Computed values

At the DFT (PBEsol) level, B20 PdAl (110) (6.9 Å thick film) shows a DOS near EF (about ±0.2 eV) of 0.444 states/eV per atom.
At the HSE06 hybrid DFT level, a boron substitutional on silicon (B_{Si}) in MgCu2SiSe4 in Pmn21, no. 31 (1/4 substitution) shows a calculated max. energy gap near EF of 2.151 eV and a calculated occupied-unoccupied gap of 0.000 eV.
At the HSE06 hybrid DFT level, CaCu2O3 (100) in Pmmn, no. 59 (8.1 Å thick film) shows a calculated min. direct gap of 0.929 eV.
At the r2SCAN meta-GGA level, a neutral niobium self-interstitial (Nb_{i}) in Nb2VWC3 in R3m, no. 160 (28-atom cell, chemical potentials of the pure elements) (remark: doubtful: a label or description may not fit the structure that was computed) shows a formation enthalpy of 4.2 eV.
At the r²SCAN+SOC level, ScAg8 (110) in I4/mmm, no. 139 (12.2 Å thick film) shows a specific surface energy of 0.9 J/m2.
According to WC, a neutral oxygen vacancy defect (Vac_{O}) (site 2 of 2) in Tl2CO3 in C2/m, no. 12 (36-atom cell, chemical potentials of the pure elements) (remark: doubtful: it includes the strain energy of another functional's geometry) has a formation enthalpy of 4.2 eV.
At the DFT (PBEsol) level, CdGa6N2P5 in C2, no. 5 (two widely spaced dopants) (remark: doubtful: the reference from which the result counts may be unsound) shows a pair interaction energy (negative = attractive) of -0.078 eV.
According to DFT-LDA, KTe (11-20) in P63/mmc, no. 194 (8.3 Å thick film) has an electron affinity of 3.3 eV.